{"formula": "β-trisilicon tetranitride", "case": "S_N, defect charge -2, S = 1/2, N position (3 × Si, d_avg = 1.74 Å), ~C1 point symmetry", "xc": "r²SCAN on HSE06 geometries", "remark": "this charge is never the stable one", "N↑ − N↓ summed over all N atoms [electrons]": 0.23, "N↑ − N↓ summed over all S atoms [electrons]": 0.14, "N↑ − N↓ summed over all Si atoms [electrons]": 0.63}